According to PBEsol on r2SCAN geometries, Fe dissolved in Hf (P6_3/mmc) (remark: the same calculation in r2SCAN missed its lab check on differences between solutes) has an equilibrium activation enthalpy of vacancy-assisted diffusion, with its most stable site as the zero of energy of 3.00 eV.